HISS predicts that an O vacancy near the interface of SiO<sub>2</sub> on Si<sub>0.5</sub>Ge<sub>0.5</sub>(001) strained to Si (interface 1, 0.3 Å into Si<sub>0.5</sub>Ge<sub>0.5</sub>, 2×Si coordination) (remark: one site in one model; shallow levels aren't counted) has a stable charge across the gap of Si0.5Ge0.5 of 0.00 e.
r²SCAN+rVV10 predicts that the etch step (*NH)2(*O)Si(OH) + HF(g) → (*NH)2(*O)SiF + H2O(g) (HF replacing OH, with a neighbouring group of the surface as the proton's relay) on a-Si<sub>2</sub>N<sub>2</sub>O slab carrying 1.7 NH<sub>2</sub>, 3.4 OH and 3.4 NH per nm² of surface (site: Si, initial bonds: O 1.62 Å, O 1.66 Å, N 1.70 Å, N 1.73 Å, bond broken: 1.62 Å, cell area: 1.18 nm²) (remark: its edge-sharing tetrahedra may be unusually reactive; one patch of a glass that a learned potential made; one site of one small amorphous model; the surface is metastable, as it has a lower form) has a highest occupied level of the slab (after the step, with any gaseous product gone, relative to vacuum) of -5.53 eV, a lowest unoccupied level of the slab (after the step, with any gaseous product gone, relative to vacuum) of -1.09 eV and a change in the cell's outward dipole (after the step, with any gaseous product gone, from the surface before the step) of 0.03 e Å.
transition-state theory on HSE06-D3(BJ)//r²SCAN+rVV10 predicts that Mo(CO)6 adsorbed on a full inhibitor layer of benzenethiol (bound by PhSH + OH* → C6H5S* + H2O; 2.7 per nm²), less one molecule per cell, on amorphous Al<sub>2</sub>O<sub>3</sub> surface bearing 7.2 OH groups per nm² (at a gas pressure of 10 Pa, in a 1.11 nm² simulation cell) (remark: not checked against measurements; a better pose may have been missed; one patch of a glass that a learned potential made; the slab has a lower form; with estimated vibrations) has a log10 of the equilibrium fractional coverage by the intact molecule, ignoring reactions (250 °C) of -6.9.
optB88-vdW//rev-vdW-DF2 gives the reaction AlH(CH2CHCH2)* → Al(CH2CHCH2)* + H* on Al/Co-terminated CoAl(110) (remark: the same calculation in rev-vdW-DF2 missed its lab check) an activation barrier from the adsorbed reactant of 0.05 eV.